Calculated properties

## Y3HfAs4 in Cmmm, (010) surface, ending in Y2As over As
r²SCAN results
work function: 3.3 eV

## Ga in Cmce, (001) surface, ending in Ga over Ga
r²SCAN results
mean in-plane tensile surface stress: 1.7 N/m